When CSe₂ (P4₂/mnm, tetragonal) (+1.5% shear deformation between [110] and [001]) is calculated with HSEsol, the mean electron mass is 1.20 m_e.
When InAl₇As₇P (Cm, monoclinic) (P = 8 GPa) is calculated with GLLB-SC (remark: doubtful), the mean electron mass is 0.32 m_e.